Simulation summary

- a-SiO$_2$ with OH:Si = 1:6 (Si$_{36}$O$_{75}$H$_6$ cell), one Ne atom, energetically preferred site in one glass model, centered 3.01 Å from the nearest atom of the unperturbed network, closest approach Ne–H at 3.01 Å, guest at rest: r2SCAN+rVV10 (remark: the glass is a bond-switching model) harmonic wavenumber ν̃ of the highest-frequency guest mode in a rigid glass matrix 70 cm-1, 2nd highest harmonic frequency from the guest-only partial Hessian 40 cm-1, 3rd highest harmonic normal-mode frequency of the gas species with the glass network fixed 30 cm-1
- amorphous InGaZnO4 of low density (5.24 g/cm³), In atom (neighbours O at 2.10, 2.21, 2.27, 2.27, 2.27 and 2.43 Å; H at 2.31 Å; nearest metal Zn at 3.01 Å; 2.31 Å from the defect) at an O vacancy holding one H (charge 0; as H on metal; the missing O was bonded to 2 In and 1 Zn; nearest metals In at 1.8 Å, In at 1.9 Å, Zn at 2.2 Å, Zn at 2.5 Å and In at 3.5 Å): LAK on r2SCAN geometries (remark: not checked against measurements; a learned potential made the glass; the isotropic part lacks core polarization; this form is never the stable one in HSE06) ¹¹⁵In Fermi contact hyperfine coupling 149 MHz, A$_{min}$(¹¹⁵In) (hyperfine principal value of smallest magnitude) 146 MHz, ¹¹⁵In A-tensor principal value (middle by absolute value) 146 MHz, ¹¹⁵In A-tensor principal value (largest by absolute value) 156 MHz
- indium phosphide, P-site Sb, with 1 × 10²⁰ cm⁻³ of charge-neutral defects: HSE06 (partly with r2SCAN force constants) + T-matrix and Boltzmann transport (remark: the same calculation in r2SCAN missed its lab check) lattice thermal conductivity (T = 300 K, boundary mean free path Λ$_b$ = 20 nm) 4.22 W/mK, lattice thermal conductivity (T = 300 K, boundary mean free path Λ$_b$ = 100 nm) 9.78 W/mK, lattice thermal conductivity (T = 300 K, boundary mean free path Λ$_b$ = 1000 nm) 19.6 W/mK
- gas-phase ligand-exchange reaction SiCl(CH$_3$)$_3$ + Zn(C$_2$H$_5$)$_2$ → Si(CH$_2$CH$_3$)(CH$_3$)$_3$ + Zn(C$_2$H$_5$)Cl: ωB97M-V//ωB97X-D3(BJ) (remark: not checked against measurements) 298 K reaction enthalpy -54.7 kJ/mol, molar Gibbs energy change on reaction at 100 °C and a pressure of 1 bar -54.3 kJ/mol, molar Gibbs energy change on reaction at 200 °C and a pressure of 1 bar -54.2 kJ/mol, molar Gibbs energy change on reaction at 300 °C and a pressure of 1 bar -54.0 kJ/mol, molar Gibbs energy change on reaction at 400 °C and a pressure of 1 bar -53.9 kJ/mol
- *CO$_2$ → *CO + *O over Rh(211): optB88-vdW//rev-vdW-DF2 (remark: the same calculation in rev-vdW-DF2 missed its lab check) transition-state energy relative to the adsorbed reactant 0.59 eV, E$_{TS}$ relative to the gas-phase reactant -0.02 eV
- diamond cubic Si (Fd-3m), Sb on Si's site next to interstitial N, charge +1, spin 1/2, about Cs symmetry, nucleus: Si with 1 N at 1.77 Å and 3 Si at 2.33 to 2.44 Å, 3.04 Å from the atom with the most spin: r2SCAN on HSE06 geometries (remark: sensitive to the k-mesh) Voronoi atomic spin population ρ 0.018 electrons
- monoclinic hafnium oxide (No. 14), H–La defect pair ($\mathrm{H_{i}}$–$\mathrm{La_{Hf}}$), spin state with total moment 0 μB for defect charge 0 and 1 μB for defect charge -1: HSE06 hybrid DFT (remark: one charge is never the lowest (negative U); from an extrapolated curve; such values missed their lab check) reorganization energy in charge state -1, from the optimized geometry of charge state 0 0.76 eV, S$_{HR}$ in charge state -1, from the geometry of charge state 0 20
- gas-phase dissociation SeH(SMe)⁺ → Se(SMe) + H⁺: ωB97M-V//ωB97X-D3(BJ) (remark: not checked against measurements) fragmentation energy at 0 K 7.90 eV
- a bilayer of α-In2Se3-type Ga2Se3 (fourfold side up) on α-In2Se3-type Ga2Se3 (fourfold side down) in AbBcA BaCcB stacking, sites lettered from the bottom, anions in capitals: r2SCAN+rVV10 (remark: not checked against measurements) interlayer gap Δz between the interfacial atomic planes 3.224 Å, electrostatic potential jump from the vacuum below to the vacuum above 37.7 mV, interlayer shear mode of rigid layers 12.5 cm-1, ω$_{LBM}$ (rigid layers) 22.5 cm-1, difference in mean electrostatic potential at the atomic sites (upper layer minus lower) 35.4 mV, interlayer electron transfer (bottom to top) -0.90 ×10¹² cm⁻²
- TiCl$_4$ on a single free h-BN sheet, molecular adsorption, coverage 0.74 nm⁻²: CCSD(T)-corrected RPA+rSE//r2SCAN+rVV10 (remark: not checked against measurements) binding energy to the surface (negative if bound) -0.38 eV
- amorphous SiO$_2$ with a surface OH density of 4.1 nm⁻², band of the O-H stretch of hydrogen-bonded OH bonded to Si (one mode per cell) at the reacting site after the step O-H* + O-SiH3* → (O)2SiH2* + H2 (earlier: SiH3(NiPr2) binds at O-H and loses NiPr2 as HNiPr2), lateral cell size 1.5 nm²: DFT (PBEsol) (remark: such values missed their lab check in r2SCAN+rVV10; one small patch, and a learned potential made the glass; the product may have lower forms) harmonic frequency 3458 cm-1
- β-Si3N4 (P63/m), Sb on N's site, charge -3, spin 1/2, on the N site with 3 Si at a mean 1.74 Å, about C1 symmetry, nucleus: Si with 3 N at 1.78 to 1.84 Å and 1 Sb at 2.49 Å, 2.49 Å from the atom with the most spin: r2SCAN on HSE06 geometries (remark: this charge is never the stable one) Voronoi atomic spin population ρ 0.144 electrons